[r2SCAN+rVV10] Cr-doped tetragonal (P42/nmc) Hf₀.₅Zr₀.₅O₂ with Cr on 18.8% of cation sites and compensating vacancies on 4.69% of O sites, stress-free, Hf₁₃Zr₁₃Cr₆O₆₁ SQS supercell, one configuration (remark: the tetragonal cell is distorted, and is tetragonal only on average): mean BEC of Cr = 3.30 e, mean BEC of Hf = 5.18 e, mean BEC of Zr = 5.35 e, mean BEC of O = -2.57 e